Simulation summary

compound  space group  system  theory  result
LiLa₂CuO₂S₂  P4̄m2  -  PBEsol  softest optical mode frequency at q = 0 (negative if unstable) 74.00 1/cm; average high-frequency dielectric constant 6.555; long-wavelength refractive index n∞ averaged over polarisation directions 2.560; birefringence (ne − no) -0.133
LaPt2Cu2  P4/mmm  -  r2SCAN  softest optical mode frequency at q = 0 (negative if unstable) 43.72 1/cm
KNaAsH  P3m1  on the lattice of KNaPH  PBEsol  softest optical mode frequency at q = 0 (negative if unstable) 63.17 1/cm; average high-frequency dielectric constant 5.524; long-wavelength refractive index n∞ averaged over polarisation directions 2.350
HfTe  I4₁md  -  PBEsol  softest optical mode frequency at q = 0 (negative if unstable) 95.41 1/cm
Bi₅SbWO₁₂  P1  (010) biaxial strain, ε = +1.5%  PBEsol  softest optical mode frequency at q = 0 (negative if unstable) 59.08 1/cm; average high-frequency dielectric constant 6.821; long-wavelength refractive index n∞ averaged over polarisation directions 2.612
Ta₂Zr₃  Fmmm  -  PBEsol  softest optical mode frequency at q = 0 (negative if unstable) 25.46 1/cm
LaZn₃Si  I4mm  -  PET-OMat-S (machine-learned potential)  softest optical mode frequency at q = 0 (negative if unstable) 87.78 1/cm
ScCu₄Cd  F4̄3m  -  PBEsol  softest optical mode frequency at q = 0 (negative if unstable) 111.7 1/cm
SrBePH  P3m1  -  HSEsol  softest optical mode frequency at q = 0 (negative if unstable) 197.8 1/cm
ZrTiGe₂O₈  Immm  -  rigid-ion Morse (force field)  softest optical mode frequency at q = 0 (negative if unstable) 165.1 1/cm
Sr2N2F  C2/c  -  PBEsol  softest optical mode frequency at q = 0 (negative if unstable) 102.9 1/cm
BaPdGe₃  I4mm  external pressure of 1 GPa  PBEsol  softest optical mode frequency at q = 0 (negative if unstable) 99.91 1/cm
Co2NiAl3  C2/m  -4.5% biaxial strain in the (001) plane, other dimensions held  HSE06  softest optical mode frequency at q = 0 (negative if unstable) 205.9 1/cm
Ag5Sn  R32  -  MACE-MPA-0 (machine-learned potential)  softest optical mode frequency at q = 0 (negative if unstable) 54.66 1/cm
Pd₃CuAg₂O₆  P2/m  -  PBEsol  softest optical mode frequency at q = 0 (negative if unstable) 84.19 1/cm
La₃O₄Br  P4/mmm  keeping the Ac₃O₄Br lattice  PBEsol  softest optical mode frequency at q = 0 (negative if unstable) -38.76 1/cm; average high-frequency dielectric constant 4.262; long-wavelength refractive index n∞ averaged over polarisation directions 2.064; birefringence (ne − no) -0.191